We ran HSE06 + spin-orbit coupling on n-type conduction in Ge₃TeSe₂ (P2₁/m) and found that its thermopower S with 1e+18 carriers/cm³ at 300 K is -391 μV/K, its thermopower S with 1e+19 carriers/cm³ at 300 K is -204 μV/K, its thermopower S with 1e+20 carriers/cm³ at 300 K is -68 μV/K and its thermopower S with 1e+21 carriers/cm³ at 300 K is -49 μV/K.
We ran r²SCAN + spin-orbit coupling on n-type conduction in CaNb₂O₁₁P₂ (C2/c) and found that its thermopower S with 1e+18 carriers/cm³ at 300 K is -680 μV/K, its thermopower S with 1e+19 carriers/cm³ at 300 K is -481 μV/K, its thermopower S with 1e+20 carriers/cm³ at 300 K is -284 μV/K and its thermopower S with 1e+21 carriers/cm³ at 300 K is -96 μV/K.
When n-type conduction in TiS₅ (Cmcm) is calculated with r²SCAN + spin-orbit coupling (remark: The undoped crystal's own electrons and holes change the coefficient by 10 μV/K or more up to 10¹⁹ per cm³ at 300 K, up to 10²⁰ at 600 K and up to 10²⁰ at 900 K, and the second set's often at heavier doping and lower temperature too. Those values hang on the gap, and on giving electrons and holes the same relaxation time. r2SCAN usually makes a gap too narrow. HSE06 gives these bands a gap of 0.06 eV), the thermopower S with 1e+18 carriers/cm³ at 300 K is -34 μV/K, the thermopower S with 1e+19 carriers/cm³ at 300 K is -129 μV/K, the thermopower S with 1e+20 carriers/cm³ at 300 K is -51 μV/K and the thermopower S with 1e+21 carriers/cm³ at 300 K is -20 μV/K.
We ran HSE06 + spin-orbit coupling on n-type conduction in In₂Zn₂S₅ (R3m) and found that its thermopower S with 1e+18 carriers/cm³ at 300 K is -291 μV/K, its thermopower S with 1e+19 carriers/cm³ at 300 K is -120 μV/K and its thermopower S with 1e+20 carriers/cm³ at 300 K is -33 μV/K.
We ran HSE06 + spin-orbit coupling on holes in BiOS (I4/mmm) and found that its thermopower S with 1e+18 carriers/cm³ at 300 K is 671 μV/K, its thermopower S with 1e+19 carriers/cm³ at 300 K is 472 μV/K, its thermopower S with 1e+20 carriers/cm³ at 300 K is 276 μV/K and its thermopower S with 1e+21 carriers/cm³ at 300 K is 92 μV/K.
When n-type conduction in Sc₂S₃ (C2/m) is calculated with r²SCAN + spin-orbit coupling, the thermopower S with 1e+18 carriers/cm³ at 300 K is -512 μV/K, the thermopower S with 1e+19 carriers/cm³ at 300 K is -319 μV/K, the thermopower S with 1e+20 carriers/cm³ at 300 K is -149 μV/K and the thermopower S with 1e+21 carriers/cm³ at 300 K is -36 μV/K.
When hole transport in SnCa₂Te₃ (Immm) is calculated with HSE06 + spin-orbit coupling, the thermopower S with 1e+18 carriers/cm³ at 300 K is 589 μV/K, the thermopower S with 1e+19 carriers/cm³ at 300 K is 393 μV/K, the thermopower S with 1e+20 carriers/cm³ at 300 K is 212 μV/K and the thermopower S with 1e+21 carriers/cm³ at 300 K is 39 μV/K.
We ran r²SCAN + spin-orbit coupling on n-type conduction in PdSO₃ (P2₁/m) (remark: The undoped crystal's own electrons and holes change the coefficient by 10 μV/K or more up to 10¹⁸ per cm³ at 900 K, and the second set's often at heavier doping and lower temperature too. Those values hang on the gap, and on giving electrons and holes the same relaxation time. r2SCAN usually makes a gap too narrow. HSE06 gives these bands a gap of 2.38 eV) and found that its thermopower S with 1e+18 carriers/cm³ at 300 K is -532 μV/K, its thermopower S with 1e+19 carriers/cm³ at 300 K is -335 μV/K, its thermopower S with 1e+20 carriers/cm³ at 300 K is -146 μV/K and its thermopower S with 1e+21 carriers/cm³ at 300 K is -34 μV/K.
When n-type conduction in GaCuTeS (Cc) is calculated with r²SCAN + spin-orbit coupling, the thermopower S with 1e+18 carriers/cm³ at 300 K is -237 μV/K, the thermopower S with 1e+19 carriers/cm³ at 300 K is -85 μV/K and the thermopower S with 1e+20 carriers/cm³ at 300 K is -52 μV/K.
We ran HSE06 + spin-orbit coupling on electrons in Sr2La2MgTi3O12 (P1) and found that its thermopower S with 1e+18 carriers/cm³ at 300 K is -559 μV/K, its thermopower S with 1e+19 carriers/cm³ at 300 K is -360 μV/K, its thermopower S with 1e+20 carriers/cm³ at 300 K is -164 μV/K and its thermopower S with 1e+21 carriers/cm³ at 300 K is -25 μV/K.
When hole transport in perovskite MgNaF₃ (Pnma) is calculated with r²SCAN + spin-orbit coupling (remark: The holes are so heavy that they may hop rather than move in bands, which the calculation assumes), the thermopower S with 1e+18 carriers/cm³ at 300 K is 877 μV/K, the thermopower S with 1e+19 carriers/cm³ at 300 K is 678 μV/K, the thermopower S with 1e+20 carriers/cm³ at 300 K is 480 μV/K and the thermopower S with 1e+21 carriers/cm³ at 300 K is 283 μV/K.
When n-type conduction in SnZn₂F₆ (P3̄1m) is calculated with r²SCAN + spin-orbit coupling, the thermopower S with 1e+18 carriers/cm³ at 300 K is -419 μV/K, the thermopower S with 1e+19 carriers/cm³ at 300 K is -227 μV/K and the thermopower S with 1e+20 carriers/cm³ at 300 K is -77 μV/K.